First-principles data

With r2SCAN+U+rVV10, we obtain for tetragonal Ba$_2$MnSbO$_6$ (I4/mmm) a net magnetization of 0.40 μB per atom.